At the r²SCAN level, Co1 In2 Sn1 in P4_2/mnm shows an average volume per atom of 21.2 Å³ per atom. According to r2SCAN+rVV10, Bi1 K2 Se3 Tl1 in P2_13 has a density ρ of 5.47 g/cc, an energy above the lowest-energy combination of other phases of 28 meV atom⁻¹ and an E_coh of 3.01 eV/atom. At the r²SCAN level, Mo2 Pt1 in P-1 (nonmagnetic calculation) shows a density ρ of 13.77 g/cc, an E_coh of 5.73 eV/atom and a density of states at the Fermi level of 0.68 per eV per atom. At the r²SCAN level, La2 O5 Sr1 Zn1 in I4/mcm (nonmagnetic calculation) shows an average volume per atom of 14.8 Å³ per atom. At the a fit to the RPA's screening (on r2SCAN's bands) level, AlP in P63cm shows a range-separation parameter of 1.02 Å⁻¹. According to r²SCAN, Mo1 Ti1 (110) in Pm-3m has a surface formation energy of 2.22 J/m². According to r²SCAN, Ba2 Ca1 Sn1 Te4 in R-3m has a formation enthalpy of -1.56 eV/atom. At the a learned potential, on a structure that the potential relaxed and DFT didn't level, Nb4SiN5 in P3m1 shows a V_MLIP (MLIP-relaxed geometry, not DFT-relaxed) of 10.78 Å³ per atom, an E_f (MLIP energy and geometry, not DFT-relaxed) of -1.082 eV/atom and an energy relative to competing phases from a machine-learning potential, on a geometry optimized with the potential but not with DFT of 171 meV atom⁻¹. At the HSE level, ScAl3O6 in Pna21 shows a calculated electronic band gap of 6.98 eV. According to G0W0 from r2SCAN, Ge2 S3 Se1 in P2/c has a calculated G₀W₀ gap of 2.09 eV. At the r²SCAN level, dysprosium oxysulfide (10-10) in P6_3/mmc (remark: 4f levels left out) shows a VBM depth below vacuum of 5.80 eV. At the r2SCAN+rVV10 level, In1 Sc2 Te4 in Cmcm shows a density ρ of 5.77 g/cc, an energy above the lowest-energy combination of other phases of 85 meV atom⁻¹, an E_coh of 4.06 eV/atom and a density of states at the Fermi level of 0.19 per eV per atom. At the r²SCAN level, Al1 Hf1 La1 O6 Sr1 in R3 shows an average volume per atom of 12.2 Å³ per atom. At the r2SCAN+rVV10 level, the (010) surface of Sc4TaN5 in Immm shows a surface formation energy of 1.70 J/m². According to r²SCAN, Cr1 Li1 O4 Si1 (101) in Pnma has a surface formation energy of 1.36 J/m². According to r2SCAN+rVV10, Ga1 In2 Li1 Sb2 Te2 (001) in P-4m2 has a VBM depth below vacuum of 4.30 eV. At the r²SCAN level, kappa-gallium oxide (112) shows a surface formation energy of 1.39 J/m². According to r2SCAN+rVV10, silicon ditelluride in P2_1/c has a formation enthalpy of -0.07 eV/atom. At the r2SCANh level, Be1 N2 Th1 in Pnma shows a formation enthalpy of -1.54 eV/atom. At the the study of doping limits (r2SCAN+rVV10, against HSE06's band edges) level, TaSbO5 in Cc shows a VBM-referenced Fermi energy at the hole-doping limit of 1.46 eV and an n-type dopability limit below the conduction-band minimum (CBM) of 0.15 eV. According to r²SCAN, potassium molybdate in C2/m has a magnetization M of 0.00 Bohr magnetons per atom. According to r2SCAN+rVV10, Hf1 Se12 Tc1 Ti1 Zr3 in P1 has an energy above the lowest-energy combination of other phases of 56 meV atom⁻¹. At the r²SCAN level, Co2 Si2 Zr1 (111) in Pbcm shows a surface formation energy of 2.01 J/m². At the r2SCAN+rVV10 level, MgSO4 in C2/m shows a formation enthalpy of -2.15 eV/atom. Measurements on MgSO4 (phase not stated) find a formation enthalpy of -1263.6 kJ/mol.